When F-43m AlSb with [C_Sb] = 1.1×10²¹ cm⁻³ (6.25% of Sb sites) (periodic array of neutral dopants, at the undoped r2SCAN+rVV10 lattice, no spin-orbit coupling) is calculated with r2SCAN (remark: the same calculation in HSE06 missed its lab check), the optical effective mass of the valence-band holes is 0.449 m0 and the unscreened plasma frequency is 1.81 eV.
We ran HSE06 on r2SCAN+rVV10 geometries on As_Se-substituted γ-InSe (R3m) at an As fraction of 6.25% on the Se site, 1.1×10²¹ cm⁻³ (bulk layered crystal, periodic array of neutral dopants, site beside 3 In (in its layer's lower half, along z), at the undoped r2SCAN+rVV10 lattice, site symmetry 3m, no spin-orbit coupling) (remark: this method missed its lab check; another form is close in energy, and other methods may prefer it; the mass is rough, as the band is strongly mixed) and found that its optical effective mass of the valence-band holes is 0.646 m0 and its unscreened plasma frequency is 1.51 eV.
When Tl-doped Si3Ge (P-4m2, 1.04% of Si sites substituted, 3.8×10²⁰ cm⁻³) (ordered alloy, periodic array of neutral dopants, site beside 2 Si and 2 Ge, at the undoped r2SCAN lattice, site symmetry mm2, no spin-orbit coupling) is calculated with TASK on r2SCAN geometries (remark: the same calculation in HSE06 missed its lab check; another form is close in energy, and other methods may prefer it; the mass is rough, as the band is strongly mixed), the optical effective mass of the valence-band holes is 0.334 m0 and the unscreened plasma frequency is 1.25 eV.
We ran LAK on r2SCAN geometries on GaSb:C (F-43m, N_C = 5.5×10²⁰ cm⁻³, 3.12% of Sb sites) (periodic array of neutral dopants, at the undoped r2SCAN+rVV10 lattice, no spin-orbit coupling) (remark: the same calculation in HSE06 missed its lab check) and found that its optical effective mass of the valence-band holes is 0.335 m0 and its unscreened plasma frequency is 1.50 eV.
We ran r2SCAN on AlSb:Zn (F-43m, N_Zn = 5.4×10²⁰ cm⁻³, 3.12% of Al sites) (periodic array of neutral dopants, at the undoped r2SCAN+rVV10 lattice, no spin-orbit coupling) (remark: the same calculation in HSE06 missed its lab check) and found that its optical effective mass of the valence-band holes is 0.419 m0 and its unscreened plasma frequency is 1.33 eV.
We ran TASK on r2SCAN+rVV10 geometries on 2H-WS2 (P63/mmc) with V on 3.12% of the W sites (5.7×10²⁰ cm⁻³) (bulk layered crystal, periodic array of neutral dopants, at the undoped r2SCAN+rVV10 lattice, no spin-orbit coupling) (remark: the same calculation in HSE06 missed its lab check) and found that its optical effective mass of the valence-band holes is 0.757 m0 and its unscreened plasma frequency is 1.02 eV.
When cubic BN (F-43m) doped with Be on 3.12% of the B sites (2.7×10²¹ cm⁻³) (periodic array of neutral dopants, at the undoped r2SCAN lattice, no spin-orbit coupling) is calculated with LAK on r2SCAN geometries (remark: the same calculation in HSE06 missed its lab check), the optical effective mass of the valence-band holes is 0.756 m0 and the unscreened plasma frequency is 2.20 eV.
When InAlP2(P-4m2):C_P 6.25%, 1.4×10²¹ cm⁻³ (ordered alloy, periodic array of neutral dopants, at the undoped r2SCAN lattice, no spin-orbit coupling) is calculated with HSE06 on r2SCAN geometries (remark: this method missed its lab check), the optical effective mass of the valence-band holes is 0.682 m0 and the unscreened plasma frequency is 1.66 eV.
When cubic BN (F-43m) doped with C on 3.12% of the N sites (2.7×10²¹ cm⁻³) (periodic array of neutral dopants, at the undoped r2SCAN lattice, site symmetry -43m, no spin-orbit coupling) is calculated with LAK on r2SCAN geometries (remark: the same calculation in HSE06 missed its lab check; another form is close in energy, and other methods may prefer it), the optical effective mass of the valence-band holes is 0.774 m0 and the unscreened plasma frequency is 2.18 eV.
When InAlP2 (P-4m2) with Zn on 6.25% of the In sites (6.8×10²⁰ cm⁻³) (ordered alloy, periodic array of neutral dopants, at the undoped r2SCAN lattice, no spin-orbit coupling) is calculated with r2SCAN (remark: the same calculation in HSE06 missed its lab check), the optical effective mass of the valence-band holes is 0.670 m0 and the unscreened plasma frequency is 1.18 eV.